DFT results

r2SCAN+rVV10 run on BiSbP [P-1, triclinic] finished: interband ε2 (3 eV) = 20, interband ε2 (5 eV) = 6.6
r2SCAN run on SrRu2Ga2C [P4/mmm, tetragonal] finished: interband ε2 (0.5 eV) = 11, interband ε2 (0.75 eV) = 28, interband ε2 (1 eV) = 36, interband ε2 (1.25 eV) = 32, interband ε2 (1.5 eV) = 22, interband ε2 (2 eV) = 17
r2SCAN run on La6Ag5In [Cmmm, orthorhombic] finished: interband ε2 (0.5 eV) = 67, interband ε2 (0.75 eV) = 38, interband ε2 (1 eV) = 28, interband ε2 (1.25 eV) = 24, interband ε2 (1.5 eV) = 20, interband ε2 (2 eV) = 13
r2SCAN+rVV10 run on Ra4AsBr4 [C2/m, monoclinic] finished: interband ε2 (0.5 eV) = 1.3, interband ε2 (0.75 eV) = 2.0, interband ε2 (1 eV) = 1.0, interband ε2 (1.25 eV) = 1.8, interband ε2 (1.5 eV) = 1.6, interband ε2 (2 eV) = 0.54
r2SCAN run on LaRu2RhB2 [Cmmm, orthorhombic] finished: interband ε2 (3 eV) = 18, interband ε2 (5 eV) = 9.0
r2SCAN run on TiTa6Mo2 [C2/m, monoclinic] finished: interband ε2 (3 eV) = 18, interband ε2 (5 eV) = 17
r2SCAN run on Ru3Ge7 [Im-3m, cubic] finished: interband ε2 (3 eV) = 24, interband ε2 (5 eV) = 15
r2SCAN run on Y2HfRh2 [P4/mbm, tetragonal] finished: interband ε2 (3 eV) = 16, interband ε2 (5 eV) = 7.4
r2SCAN run on V2RhPd [P4/mmm] finished: interband ε2 (0.5 eV) = 77, interband ε2 (0.75 eV) = 53, interband ε2 (1 eV) = 52, interband ε2 (1.25 eV) = 41, interband ε2 (1.5 eV) = 42, interband ε2 (2 eV) = 35
r2SCAN run on NbVFe [Imma] finished: interband ε2 (0.5 eV) = 53, interband ε2 (0.75 eV) = 44, interband ε2 (1 eV) = 44, interband ε2 (1.25 eV) = 41, interband ε2 (1.5 eV) = 36, interband ε2 (2 eV) = 37
r2SCAN run on Ca3Pt4As4 [Pmmm, orthorhombic] finished: interband ε2 (0.5 eV) = 32, interband ε2 (0.75 eV) = 31, interband ε2 (1 eV) = 25, interband ε2 (1.25 eV) = 21, interband ε2 (1.5 eV) = 20, interband ε2 (2 eV) = 12
r2SCAN run on NbCuZn [P2_1/m, monoclinic] finished: interband ε2 (0.5 eV) = 86, interband ε2 (0.75 eV) = 63, interband ε2 (1 eV) = 46, interband ε2 (1.25 eV) = 35, interband ε2 (1.5 eV) = 26, interband ε2 (2 eV) = 20
r2SCAN run on Mo4BeB3 [Pmm2, orthorhombic] finished: interband ε2 (0.5 eV) = 70, interband ε2 (0.75 eV) = 41, interband ε2 (1 eV) = 34, interband ε2 (1.25 eV) = 29, interband ε2 (1.5 eV) = 27, interband ε2 (2 eV) = 18
r2SCAN run on TbRhIn5 [P4/mmm, tetragonal] finished: interband ε2 (0.5 eV) = 33, interband ε2 (0.75 eV) = 32, interband ε2 (1 eV) = 29, interband ε2 (1.25 eV) = 24, interband ε2 (1.5 eV) = 25, interband ε2 (2 eV) = 25
r2SCAN run on CrMnNi4Sn2 [R-3m, rhombohedral] finished: interband ε2 (0.5 eV) = 56, interband ε2 (0.75 eV) = 26, interband ε2 (1 eV) = 17, interband ε2 (1.25 eV) = 18, interband ε2 (1.5 eV) = 13, interband ε2 (2 eV) = 15
r2SCAN run on HfMn3Rh4 [Im-3m, cubic] finished: interband ε2 (3 eV) = 16, interband ε2 (5 eV) = 12
r2SCAN run on Mg4PtAu [R-3m, rhombohedral] finished: interband ε2 (0.5 eV) = 31, interband ε2 (0.75 eV) = 19, interband ε2 (1 eV) = 20, interband ε2 (1.25 eV) = 47, interband ε2 (1.5 eV) = 28, interband ε2 (2 eV) = 13
r2SCAN run on NbRhPdPt [I-4m2, tetragonal] finished: interband ε2 (3 eV) = 46, interband ε2 (5 eV) = 7.3
r2SCAN run on VWMo [I4mm, tetragonal] finished: interband ε2 (0.5 eV) = 70, interband ε2 (0.75 eV) = 40, interband ε2 (1 eV) = 37, interband ε2 (1.25 eV) = 37, interband ε2 (1.5 eV) = 31, interband ε2 (2 eV) = 25
r2SCAN run on Pd5Pt2Cu4 [C2/m, monoclinic] finished: interband ε2 (3 eV) = 11, interband ε2 (5 eV) = 5.3
r2SCAN run on Ti2CoB2 [Cmmm, orthorhombic] finished: interband ε2 (3 eV) = 18, interband ε2 (5 eV) = 11
r2SCAN run on Ba2CaZn3Ge4 [P-4m2] finished: interband ε2 (0.5 eV) = 35, interband ε2 (0.75 eV) = 20, interband ε2 (1 eV) = 14, interband ε2 (1.25 eV) = 12, interband ε2 (1.5 eV) = 19, interband ε2 (2 eV) = 19
r2SCAN run on Nb3Rh4Cu [Pmma] finished: interband ε2 (0.5 eV) = 110, interband ε2 (0.75 eV) = 91, interband ε2 (1 eV) = 61, interband ε2 (1.25 eV) = 46, interband ε2 (1.5 eV) = 35, interband ε2 (2 eV) = 33
r2SCAN run on hcp Al [P63/mmc] finished: interband ε2 (3 eV) = 3.8, interband ε2 (5 eV) = 1.0
r2SCAN run on ScMgInGa [Pmmm] finished: interband ε2 (0.5 eV) = 24, interband ε2 (0.75 eV) = 21, interband ε2 (1 eV) = 19, interband ε2 (1.25 eV) = 19, interband ε2 (1.5 eV) = 34, interband ε2 (2 eV) = 33
r2SCAN run on Ba4Au3Bi [I4/mmm] finished: interband ε2 (0.5 eV) = 19, interband ε2 (0.75 eV) = 11, interband ε2 (1 eV) = 8.9, interband ε2 (1.25 eV) = 13, interband ε2 (1.5 eV) = 14, interband ε2 (2 eV) = 14
r2SCAN run on AgZn2 [Fd-3m] finished: interband ε2 (0.5 eV) = 37, interband ε2 (0.75 eV) = 39, interband ε2 (1 eV) = 43, interband ε2 (1.25 eV) = 31, interband ε2 (1.5 eV) = 30, interband ε2 (2 eV) = 35
r2SCAN run on YCoP [I4_1md, tetragonal] finished: interband ε2 (0.5 eV) = 36, interband ε2 (0.75 eV) = 36, interband ε2 (1 eV) = 30, interband ε2 (1.25 eV) = 32, interband ε2 (1.5 eV) = 24, interband ε2 (2 eV) = 13
r2SCAN run on La2Ni4CuGe3 [P-4m2, tetragonal] finished: interband ε2 (3 eV) = 10, interband ε2 (5 eV) = 7.2
r2SCAN run on Nb4W5Mo [P4/mmm, tetragonal] finished: interband ε2 (0.5 eV) = 47, interband ε2 (0.75 eV) = 30, interband ε2 (1 eV) = 27, interband ε2 (1.25 eV) = 30, interband ε2 (1.5 eV) = 29, interband ε2 (2 eV) = 22
r2SCAN run on Sc5Pd2As [I4/mcm, tetragonal] finished: interband ε2 (3 eV) = 8.6, interband ε2 (5 eV) = 8.6
r2SCAN run on TaNi2Rh [Amm2] finished: interband ε2 (3 eV) = 26, interband ε2 (5 eV) = 11